First-principles data

1. 4H-SiC in P63mc, Cl on C's site next to Sc on Si's site, in its lowest form at each charge: HSE06 (remark: not checked against measurements) V_rel (q = 0) 20.8 Å^3, formation energy sensitivity to equibiaxial tensile strain in the (001) plane for the defect with charge 0, ∂E_form/∂ε -713 meV/%, dE_f/dε for uniaxial stress ∥ [100] (ε > 0 in tension, q = 0, min. over orientations) -293 meV/%, rate of change of the formation energy with uniaxial-stress tensile strain along [100], q = 0, highest value over orientations -261 meV/%
2. MgO in Fm-3m, interstitial Sn, in the lowest form on its migration path: HSE06 (remark: not checked against measurements) Ω_rel for q = +4 with E_F at the valence-band maximum 36.6 Å^3, defect relaxation volume in charge state +4 at E_F = E_CBM 77.9 Å^3